{"compound": "gallium(III) nitride", "system": "Mg at the Ga position adjacent to F in an interstitial position, charge 0, Cs symmetry, local vibrational mode: the highest of 6, mainly a stretch of N-F", "method": "DFT (r2SCAN)", "harmonic isotopic frequency shift on replacing ²⁴Mg with ²⁶Mg at the defect's Mg site [cm⁻¹]": -0.7, "harmonic wavenumber shift Δν for ¹⁵N-for-¹⁴N substitution at one nitrogen atom 1.50 Å from the defect's fluorine [cm⁻¹]": -9.6}
{"compound": "the gas-phase dissociative electron attachment e⁻ + CrO2(NEtMe)2 → CrO(NEtMe)2 + O⁻", "method": "r2SCAN-D4//ωB97X-D3(BJ)", "remark": "not checked against measurements; the double hybrid and the other functionals disagree", "0 K thermochemical limit for the reaction [eV]": 4.22}
{"compound": "rutile germania", "space_group": "P4_2/mnm", "system": "Ga at the Ge position, charge 0, spin 1/2, about Cs symmetry, nucleus: Ge with 6 O at 1.83 to 2.00 Å, 2.0 Å from the atom with the most spin", "method": "hybrid DFT (HSE06)", "Voronoi spin population of the atom [electrons]": -0.008, "s-projected spin magnetization within the atom's PAW sphere [electrons]": -0.002, "p-projected spin magnetization within the atom's PAW sphere [electrons]": -0.006, "Nd↑ − Nd↓ in the atom's PAW sphere [electrons]": -0.002}
{"compound": "gas-phase dissociative electron attachment e⁻ + Zr(NCO)(NMe2)3 → Zr(NMe2)3 + NCO⁻", "method": "B2GP-PLYP-D3(BJ)//ωB97X-D3(BJ)", "remark": "not checked against measurements", "0 K thermochemical limit for the reaction [eV]": 2.07}
{"compound": "polar orthorhombic (Pca21) ZrO2 with La on 6.25% of the cation sites and compensating vacancies on 1.56% of the O sites", "system": "(111) film, equibiaxial strain -2%, one SQS realization, cell contents Zr30La2O63", "method": "r2SCAN+rVV10", "remark": "not checked against measurements", "calculated energy band gap (counting any defect levels) [eV]": 3.98}
{"compound": "gaseous Ir(thd)", "system": "name: (2,2,6,6-tetramethyl-3,5-heptanedionato)iridium", "method": "G0W0@ωB97X-D3(BJ)//ωB97X-D3(BJ)", "remark": "not checked against measurements", "binding energy of occupied level 13 counted down from the HOMO, degenerate levels counted once [eV]": 14.2, "binding energy of occupied level 14 counted down from the HOMO, degenerate levels counted once [eV]": 14.6, "binding energy of occupied level 15 counted down from the HOMO, degenerate levels counted once [eV]": 15.1, "binding energy of occupied level 16 counted down from the HOMO, degenerate levels counted once [eV]": 15.2, "binding energy of occupied level 17 counted down from the HOMO, degenerate levels counted once [eV]": 15.9, "binding energy of occupied level 18 counted down from the HOMO, degenerate levels counted once [eV]": 16.7}
{"compound": "a shorted capacitor of polar (Pca21) ZrO2 (111) between V(111) electrodes", "system": "6 cation planes thick, bcc V strained to fit the film, abrupt single-domain model, polarization counted from cubic fluorite, at the interface that the polarization points away from", "method": "r2SCAN+rVV10", "remark": "not checked against measurements; an electrode reconstructed", "out-of-plane separation Δz between the film's outermost cations and the electrode's terminating plane [Å]": 2.38, "Δz_buckling (first electrode layer) [Å]": 0.31, "area-normalized Bader charge of the adjacent half-electrode [e/nm²]": 3.27, "average atoms-in-molecules (AIM) charge q(O) of the film's outermost oxygen [e]": -1.36, "maximum vertical offset Δz of the film's O from its outermost cations (positive toward the electrode) [Å]": 1.32}
{"compound": "substrate-free film of 7 cation planes cut parallel to (100) from a halite-type MgO crystal (Fm-3m)", "system": "3×3 cell with bare faces: 1 Be substituted for Mg, 79 Å² cell, dopant layer = outermost cation layer", "method": "r2SCAN on r2SCAN+rVV10 geometries", "remark": "not checked against measurements", "solution energy (taking up wurtzite BeO and giving off rock-salt MgO) [eV per Be]": 1.523, "doping-induced change in the vacuum level difference (dopant-side surface minus opposite surface) [eV]": 0.27}